Computed values

Nb2IrPt5 (I4/mmm, no. 139)
functional: HSE12s
remark: without LO-TO splitting
top optical phonon: 179 cm-1